Computed values

monoclinic Al2B4N3P3 in Cm was studied in PBEsol, where its enthalpy of formation equals -0.52 eV/atom.

Within r2SCAN, the (110) facet of tetragonal NbVO4 in I41md (7.0 Å thin film) (remark: doubtful: it includes the strain energy of another functional's geometry) is found to have an E_surf of 1.26 J m⁻².